Simulation summary

Within PBEsol, a neutral P vacancy in tetragonal GeP (space group I4mm) (32-atom cell, Ge-rich) (remark: doubtful) is found to have an E_form of 1.2 eV.
Within MVS, rhombohedral AgGaTe2 (silver gallium telluride) (space group R3m) (remark: doubtful: the average over energy may be far from the value at the Fermi level itself, and can even change the other way) is found to have a density of electronic states g(E) within roughly 0.4 eV on either side of the Fermi level of 0.146 states/eV per atom.
A (010) slab of monoclinic FrCuAs (francium copper arsenide) (space group C2/m) (4.1 Å film) was studied in r2SCAN+D3(BJ)-ATM+SOC, where its density of electronic states g(E) within roughly 0.2 eV on either side of the Fermi level equals 1.155 states/eV per atom.
Within vdW-DF3-opt1, a (010) slab of monoclinic ZrO2 (zirconium oxide) (space group C2/m) (16.3 Å film) is found to have a VBM depth below vacuum of 6.7 eV.
Within SCAN+rVV10, hexagonal Pt2Te (platinum telluride) (space group P63/mmc) (remark: doubtful: it includes the strain energy of another functional's geometry) is found to have a ΔHf of -0.3 eV/atom.
Within SOGGA, tetragonal Ni-Cu compound Ni8Cu (space group I4/mmm) (remark: doubtful: it includes the strain energy of another functional's geometry) is found to have a ΔHf of 0.0 eV/atom.
Within HISS, a neutral Br-site vacancy (next to 3 V) in a sheet of V2CdBr6 (vanadium cadmium bromide) (27-atom cell) (remark: not the ground state) is found to have an electron affinity (EA) of 3.2 eV.
Within r2SCAN+rVV10, a neutral Al vacancy (site 2 of 3) in TiRh4Al3 (space group P4/mmm) (32-atom cell, from the pure elements) is found to have an E_form of 2.5 eV.
A (10-11) surface slab of Na2Li2PbSb2 (sodium lithium lead antimonide) (about 8 Å thick (on the ordered crystal's own axes), with Cu for the outermost Li) was studied in PBEsol, where its electron affinity (EA) equals 3.6 eV.
monoclinic ordered Mg0.5Cd0.5S0.5Se0.5 (space group Pm) was studied in PBEsol (remark: doubtful), where its orientationally averaged effective hole mass (harmonic average) equals 0.677 m_e.
Within HSE06+D3(BJ), a Lu-for-Hf substitution in trigonal HfVS4 (hafnium vanadium sulfide) (space group P-3m1) (1 in 6) is found to have a density of electronic states g(E) within roughly 0.4 eV on either side of the Fermi level of 0.127 states/eV per atom, a spin polarization ratio near the Fermi energy of 24.83 %, a total magnetic moment per cell of 5.928 μ_B and a largest atomic spin magnetic moment of 1.162 μ_B.
A (101) slab of tetragonal La-Sc-Zn compound LaSc5Zn4 (space group P4/mmm) (9.8 Å film) was studied in vdW-DF3-opt2, where its vacuum work function equals 3.7 eV.